Al$_6$Ti$_{12}$CN$_5$ (P$\bar{3}$1m, No. 162) was studied in DFT (LDA) (remark: doubtful: it includes the strain energy of another functional's geometry), where its ΔH$_{mix}$ relative to Ti$_2$AlN (P63/mmc) and Ti$_2$AlC (P63/mmc) equals -4.763 meV per atom.